Computed values

[r2SCAN on HSE06 geometries] α-Al2O3, germanium-for-aluminum substitution, charge -2, spin 1/2, about C3 symmetry, nucleus: Al with 6 O at 1.84 to 2.00 Å, 4.52 Å from the atom with the most spin, mean of 3 alike (remark: this charge is never the stable one): ²⁷Al C_Q = 2.33 MHz, Voronoi spin population of the atom = 0.002 electrons
[PBEsol on HSE06 geometries] wurtzite AlN [P63mc], C on N's site next to a vacancy of N, charge +1, spin 1/2, about Cs symmetry, nucleus: Al with 3 N at 1.90 to 1.92 Å and 1 C at 1.99 Å, 5.98 Å from the atom with the most spin: ²⁷Al C_Q = 1.83 MHz, Voronoi spin population of the atom = 0.021 electrons